{"compound": "AcAlO3", "space_group": "Pm-3m", "method": "r2SCAN", "static dielectric constant": 23.1}
{"compound": "B2GeO6Pb", "space_group": "R-3, #148", "method": "r2SCAN", "static dielectric constant": 15.8}